When monoclinic Cd2MgHg2ZnS6 (Cm, No. 8) (biaxial ε_∥ = -2%, (001) plane) is calculated with DFT-PBEsol (remark: without LO-TO splitting), the maximum zone-center phonon frequency (no LO-TO splitting) is 367 cm^-1.
When tetragonal MgCuZn2 (P4/mmm, No. 123) is calculated with PET-OMAD-S (machine-learned potential) (remark: without LO-TO splitting), the maximum zone-center phonon frequency (no LO-TO splitting) is 243 cm^-1.
When tetragonal VNO5 (P4/nmm, No. 129) is calculated with r²SCAN+D3(BJ) (remark: without LO-TO splitting), the maximum zone-center phonon frequency (no LO-TO splitting) is 1062 cm^-1.
When tetragonal MoNiGe2 (P4mm, No. 99) is calculated with DFT-PBEsol (remark: without LO-TO splitting), the maximum zone-center phonon frequency (no LO-TO splitting) is 253 cm^-1.
When trigonal PdAuIn2 (P-3m1, No. 164) (under biaxial strain of +3% in the (0001) plane, other dimensions fixed) is calculated with PET-OMat-S (machine-learned potential) (remark: without LO-TO splitting), the maximum zone-center phonon frequency (no LO-TO splitting) is 158 cm^-1.
We ran MACE-MPA-0 (machine-learned potential) on hexagonal Pt3InSb (P-6m2, No. 187) (remark: without LO-TO splitting) and found that its maximum zone-center phonon frequency (no LO-TO splitting) is 194 cm^-1.
We ran PET-OMat-S (machine-learned potential) on AgCuGa2O4 (P-6m2) (-3.6% biaxial strain in the (0001) plane) (remark: without LO-TO splitting) and found that its maximum zone-center phonon frequency (no LO-TO splitting) is 712 cm^-1.
When trigonal Zn6S3Se2Te (P3m1, No. 156) (under biaxial strain of +1.5% in the (0001) plane, other dimensions fixed) is calculated with hybrid DFT (HSE06) (remark: without LO-TO splitting), the maximum zone-center phonon frequency (no LO-TO splitting) is 322 cm^-1.
We ran rVV10 on In3GaSe2S2 (R3m) (+2% biaxial strain in the (0001) plane, other dimensions held) (remark: without LO-TO splitting) and found that its maximum zone-center phonon frequency (no LO-TO splitting) is 256 cm^-1.
When trigonal NiCuP2 (P-3m1, No. 164) is calculated with GAM (remark: without LO-TO splitting), the maximum zone-center phonon frequency (no LO-TO splitting) is 385 cm^-1.
We ran MACE-MPA-0 (machine-learned potential) on monoclinic CaBiS2Br (C2/m, No. 12) (remark: without LO-TO splitting) and found that its maximum zone-center phonon frequency (no LO-TO splitting) is 305 cm^-1.
When tetragonal AgCuIn2Te4 (I-4, No. 82) (external pressure of 4 GPa) is calculated with DFT (r2SCAN) (remark: without LO-TO splitting), the maximum zone-center phonon frequency (no LO-TO splitting) is 193 cm^-1.